DFT results

Within rev-vdW-DF2, an ordered monolayer of the phosphonic acid C12H27O3P (R-PO(OH)2 → RPO3H* + ½ H2, R = dodecyl) on clean Co(0001) (molecular coverage 3.17 nm⁻², 1 per periodic cell) (remark: not checked against measurements; uncertain by about 0.2 μB) is found to have a change in the ferromagnetic slab's spin moment on coating of 0.1 μB per molecule.